Computed values

According to r²SCAN, the (101) surface of LaPtGe (space group I41md) (ending in half a plane of La over Pt) has a work function Φ of 3.38 eV.

At the r²SCAN level, the (0001) surface of La2RhSi3 (space group P6/mmm) (ending in RhSi3 over 2 La) shows a work function Φ of 5.15 eV.

At the r²SCAN level, tetragonal Ti5GeSb2(110) surface (space group I4/mcm) (top layer Ti2Sb2, then 2 Ti) shows a work function Φ of 3.86 eV.

According to r²SCAN, the (210) surface of Mg2Ir5SiB2 (space group P4/mbm) (ending in 2 Ir over 2 B) has a work function Φ of 5.25 eV.